Simulation summary

Calculations on Cl substituting for C paired with vanadium substituting for Si in 4H-SiC (space group P63mc) (4H polytype, charge -1, spin 3/2, on the hexagonal site of C and the hexagonal site of Si, about Cs symmetry, nucleus: C with 4 Si at 1.87 to 1.91 Å, 4.53 Å from the atom with the most spin, mean of 3 alike) with DD-PBE0 on HSE06 geometries yield a carbon-13 contact hyperfine coupling of 6.34 MHz, an anisotropic ¹³C HFC A_aniso (A∥ = A_iso + 2A_aniso) of 0.59 MHz and an integrated spin magnetization in the atom's Voronoi volume of 0.015 electrons.
With PBEsol on HSE06 geometries, we obtain for the W_{C} defect in C (space group Fd-3m) (charge -1, spin 1/2, about D2d symmetry, nucleus: C with 4 C at 1.50 to 1.56 Å, 2.58 Å from the atom with the most spin, mean of 4 alike) a carbon-13 contact hyperfine coupling of 61.2 MHz, an anisotropic ¹³C HFC A_aniso (A∥ = A_iso + 2A_aniso) of 2.23 MHz and an integrated spin magnetization in the atom's Voronoi volume of 0.024 electrons.